Computed values

Q: What does r²SCAN give for hexagonal Dy3(SeO3)4F (P6_3mc, No. 186) (300 K)?
A: The median free path (heat carriers) is 18 nm, the median speed (heat carriers) is 2.3 km/s and the median lifetime (heat carriers) is 6.5 ps.

Q: What does r²SCAN give for monoclinic La2YScO6 (P2_1/c, No. 14) (600 K)?
A: The median free path (heat carriers) is 15 nm, the median speed (heat carriers) is 3.0 km/s and the median lifetime (heat carriers) is 4.2 ps.

Task: estimate the r2SCAN+rVV10 result for CuCdAlTe3 (Cm) (at 300 K).
Answer: median free path (heat carriers) 140 nm, median speed (heat carriers) 1.8 km/s and median lifetime (heat carriers) 69 ps

Q: What does r²SCAN give for tetragonal ScCoAl5 (P4/mmm, No. 123) (300 K)?
A: The median free path (heat carriers) is 30 nm, the median speed (heat carriers) is 4.2 km/s and the median lifetime (heat carriers) is 7.1 ps.